At the PBEsol level, Hf5TiS6 (space group P-62m) (-1% biaxial strain in the (0001) plane) (remark: without LO-TO splitting) shows a highest phonon wavenumber at q = 0 (without LO–TO splitting) of 370 cm⁻¹.
At the HSE06 level, hexagonal zirconium monoxide (remark: without LO-TO splitting) shows a highest phonon wavenumber at q = 0 (without LO–TO splitting) of 536 cm⁻¹.
At the HSE06 level, Cd₄Zn₃S₆Se (space group R3m) (external pressure of 2 GPa) (remark: without LO-TO splitting) shows a highest phonon wavenumber at q = 0 (without LO–TO splitting) of 344 cm⁻¹.
According to PBEsol, Ba₂Sc₂O₅ (space group P4/mmm) (external pressure of 9 GPa) (remark: without LO-TO splitting) has a highest phonon wavenumber at q = 0 (without LO–TO splitting) of 800 cm⁻¹.
According to MACE-MPA-0 (machine-learned potential), In5NP2As2 (space group R3m) (remark: without LO-TO splitting) has a highest phonon wavenumber at q = 0 (without LO–TO splitting) of 515 cm⁻¹.
At the HSE06 level, NaInSnF₆ (space group P312) (-0.5% (0001) biaxial strain) (remark: without LO-TO splitting) shows a highest phonon wavenumber at q = 0 (without LO–TO splitting) of 557 cm⁻¹.
At the PBEsol level, W2Rh (space group Fd-3m) (remark: without LO-TO splitting) shows a highest phonon wavenumber at q = 0 (without LO–TO splitting) of 264 cm⁻¹.
According to PBEsol, Rb₂HfFBr₅ (space group I4mm) (remark: without LO-TO splitting) has a highest phonon wavenumber at q = 0 (without LO–TO splitting) of 561 cm⁻¹.
At the LDA level, Ca₂MgTe₃ (space group P3̄m1) (remark: without LO-TO splitting) shows a highest phonon wavenumber at q = 0 (without LO–TO splitting) of 255 cm⁻¹.
According to PBEsol, GeO2 (space group I41/amd) (remark: without LO-TO splitting) has a highest phonon wavenumber at q = 0 (without LO–TO splitting) of 796 cm⁻¹. Measurements on GeO2 (rutile, P42/mnm) find a highest zone-centre phonon of 870 cm⁻¹ (B2g Raman).
At the HSE06 level, SrMgAgSi₂ (space group I4̄m2) (remark: without LO-TO splitting) shows a highest phonon wavenumber at q = 0 (without LO–TO splitting) of 423 cm⁻¹.
At the PET-OMat-S (machine-learned potential) level, ordered Cd₀.₇₅Mg₀.₂₅Se (space group R3m) (remark: without LO-TO splitting) shows a highest phonon wavenumber at q = 0 (without LO–TO splitting) of 284 cm⁻¹.
At the SevenNet-l3i5 (machine-learned potential) level, ordered CdS₀.₂Se₀.₆Te₀.₂ (space group R3m) (remark: without LO-TO splitting) shows a highest phonon wavenumber at q = 0 (without LO–TO splitting) of 259 cm⁻¹.
At the SevenNet-0 (machine-learned potential) level, ZrPd₅Ga (space group P4/mmm) (remark: without LO-TO splitting) shows a highest phonon wavenumber at q = 0 (without LO–TO splitting) of 207 cm⁻¹.
At the PBEsol level, Li₂AgBiBr₆ (space group R3) (remark: without LO-TO splitting) shows a highest phonon wavenumber at q = 0 (without LO–TO splitting) of 236 cm⁻¹.
According to r2SCAN, Ru₃As₇P₅ (space group P1) (remark: without LO-TO splitting) has a highest phonon wavenumber at q = 0 (without LO–TO splitting) of 427 cm⁻¹.
According to r2SCAN, Al₃PAsSb (space group Cm) (remark: without LO-TO splitting) has a highest phonon wavenumber at q = 0 (without LO–TO splitting) of 416 cm⁻¹.
According to rVV10, ordered InSe₀.₇₅S₀.₂₅ (space group R3m) (-1% (0001) biaxial strain) (remark: without LO-TO splitting) has a highest phonon wavenumber at q = 0 (without LO–TO splitting) of 252 cm⁻¹.
At the PBEsol level, YCoH₆ (space group R3̄m) (remark: without LO-TO splitting) shows a highest phonon wavenumber at q = 0 (without LO–TO splitting) of 1988 cm⁻¹.
According to GFN1-xTB (tight binding), ordered W₀.₇₅Mo₀.₂₅S₀.₅Se₁.₅ (space group P3m1) (-0.75% (0001) biaxial strain) (remark: doubtful: it relaxed to a cell whose proportions differ from the given one's by over 8%; without LO-TO splitting) has a highest phonon wavenumber at q = 0 (without LO–TO splitting) of 441 cm⁻¹.
At the PET-OMAD-S (machine-learned potential) level, ordered ZnS₀.₈Te₀.₂ (space group P3m1) (remark: without LO-TO splitting) shows a highest phonon wavenumber at q = 0 (without LO–TO splitting) of 339 cm⁻¹.
At the PBEsol level, MgLa₂ZrO₆ (space group C2/m) (remark: without LO-TO splitting) shows a highest phonon wavenumber at q = 0 (without LO–TO splitting) of 690 cm⁻¹.
According to SevenNet-l3i5+D3(BJ) (machine-learned potential), Y₂SeO₅ (space group Aem2) (remark: without LO-TO splitting) has a highest phonon wavenumber at q = 0 (without LO–TO splitting) of 792 cm⁻¹.
According to PBEsol, NbCo₂Zn (space group Fm3̄m) (+2.4% (001) biaxial strain) (remark: without LO-TO splitting) has a highest phonon wavenumber at q = 0 (without LO–TO splitting) of 238 cm⁻¹.